Calculated properties

hexagonal germania, H–Hf complex (Hᵢ–Hf_{Ge}) / hybrid DFT (HSE06) (remark: the host may rearrange around Hf_Ge–H_i(-1)) / charge-state transition level (+1/-1) referenced to the VBM 4.62 eV / charge-state transition level (+1/-1) under the CBM 0.84 eV
baddeleyite (zirconium dioxide), F replacing O (FO), site 4e at 0.43 0.17 0.66 / DD-RSH-CAM (remark: further charges may be stable) / charge-state transition level (+1/0) referenced to the VBM 5.82 eV / charge-state transition level (+1/0) under the CBM 0.46 eV
N8 O6 P6 Sr3 in #147, Si replacing N (SiN), site 6g at 0.03 0.33 0.39 / hybrid DFT (HSE06) / charge-state transition level (0/-1) referenced to the VBM 3.10 eV / charge-state transition level (0/-1) under the CBM 2.91 eV
In2 P4 Sn1 Zn1 in #121, vacant Zn site (VZn) / r²SCAN with HSE06 band edges (remark: further charges may be stable) / charge-state transition level (+2/0) referenced to the VBM 0.50 eV / charge-state transition level (+2/0) under the CBM 0.95 eV / charge-state transition level (0/-2) referenced to the VBM 0.54 eV / charge-state transition level (0/-2) under the CBM 0.92 eV
wurtzite-stannite Cu2CdGeS4 in Pmn21, Mg on Cu's site / hybrid DFT (HSE06) / charge-state transition level (+1/0) referenced to the VBM 1.65 eV / charge-state transition level (+1/0) under the CBM 0.02 eV
Ca3 In1 P3 in #62, Mg replacing In (MgIn) / r²SCAN with HSE06 band edges / charge-state transition level (0/-1) referenced to the VBM 0.02 eV / charge-state transition level (0/-1) under the CBM 1.66 eV
In1 Na3 Se6 Tm2 in #12, vacant Na site (VNa), site 4g at 0 0.33 0 / hybrid DFT (HSE06) (remark: further charges may be stable; 4f levels left out) / charge-state transition level (+1/-1) referenced to the VBM 0.17 eV / charge-state transition level (+1/-1) under the CBM 2.03 eV
chalcopyrite BeGeP₂, vacant Be site (VBe) / r²SCAN with HSE06 band edges (remark: further charges may be stable) / charge-state transition level (+2/+1) referenced to the VBM 0.18 eV / charge-state transition level (+2/+1) under the CBM 1.43 eV / charge-state transition level (+1/-1) referenced to the VBM 0.53 eV / charge-state transition level (+1/-1) under the CBM 1.09 eV / charge-state transition level (-1/-2) referenced to the VBM 0.95 eV / charge-state transition level (-1/-2) under the CBM 0.67 eV
InGaS3 in Cmc21, In vacancy / r²SCAN+rVV10 with HSE06 band edges (remark: further charges may be stable) / charge-state transition level (+3/+2) referenced to the VBM 0.23 eV / charge-state transition level (+3/+2) under the CBM 2.54 eV / charge-state transition level (+2/+1) referenced to the VBM 0.35 eV / charge-state transition level (+2/+1) under the CBM 2.42 eV / charge-state transition level (+1/-1) referenced to the VBM 1.32 eV / charge-state transition level (+1/-1) under the CBM 1.45 eV
brownmillerite barium indate, La replacing Ba (LaBa) / hybrid DFT (HSE06) (remark: further charges may be stable) / charge-state transition level (+1/0) referenced to the VBM 2.17 eV / charge-state transition level (+1/0) under the CBM 0.02 eV
In6 O12 Te1 in #148, C replacing O (CO), site 18f at 0.03 0.18 0.88 / hybrid DFT (HSE06) (remark: further charges may be stable) / charge-state transition level (+1/0) referenced to the VBM 2.86 eV / charge-state transition level (+1/0) under the CBM 0.01 eV
Bi2 Hf2 Pd1 Ru1 in #122, vacant Bi site (VBi) / r²SCAN with HSE06 band edges / charge-state transition level (+1/0) referenced to the VBM 0.41 eV / charge-state transition level (+1/0) under the CBM 0.15 eV
BiSb3Se6 in P21/m, Sn on Sb's site, site 2e at 0.94 0.25 0.17 / hybrid DFT (HSE06) / charge-state transition level (0/-1) referenced to the VBM 0.00 eV / charge-state transition level (0/-1) under the CBM 0.83 eV
cubic yttria in #206, vacancy–Zr complex (VO–ZrY) / hybrid DFT (HSE06) / charge-state transition level (+3/+2) referenced to the VBM 2.87 eV / charge-state transition level (+3/+2) under the CBM 2.79 eV / charge-state transition level (+2/+1) referenced to the VBM 3.75 eV / charge-state transition level (+2/+1) under the CBM 1.91 eV / charge-state transition level (+1/0) referenced to the VBM 4.95 eV / charge-state transition level (+1/0) under the CBM 0.71 eV
ordered In₀.₂₅Ga₁.₇₅O₃ in #2, H at an interstitial site (Hᵢ) / r²SCAN with HSE06 band edges / charge-state transition level (+1/0) referenced to the VBM 3.90 eV / charge-state transition level (+1/0) under the CBM 0.03 eV
Cd2 O17 P6 in #14, H at an interstitial site (Hᵢ) / hybrid DFT (HSE06) (remark: By its imaginary polar vibration the perfect crystal would distort at 0 K, and these numbers are for the undistorted form) / charge-state transition level (+1/-1) referenced to the VBM 4.11 eV / charge-state transition level (+1/-1) under the CBM 2.34 eV